orthorhombic Al5 Cr3 V1 (Imm2, no. 44); LDA (remark: doubtful: the cells may differ in a second way, such as a distortion that only some of them made, so their differences needn't come from the stated change); average DOS within approximately ±0.4 eV of the Fermi level 0.775 states/eV per atom